1. hexagonal La$_{2}$O$_{3}$, Mn incorporated on the La sublattice, charge 0, spin 2, about C1 symmetry, nucleus: La with 7 O at 2.36 to 2.75 Å, 4.03 Å from the atom with the most spin, mean of 2 alike: r2SCAN on HSE06 geometries (remark: hardly checked against measurements for such a metal; the isotropic part lacks core polarization) isotropic ¹³⁹La hyperfine coupling a 3.23 MHz, axial ¹³⁹La hyperfine coupling b (A∥ = a + 2b) 0.49 MHz
2. an extra Y atom in phosphosilicate glass with one P to eight Si, charge +3, Fermi level at mid-gap, mean over cells' lowest sites: HSE06 on r2SCAN geometries (remark: not checked against measurements; the glass is a bond-switching model) solution energy (against a free Y atom) -5.32 eV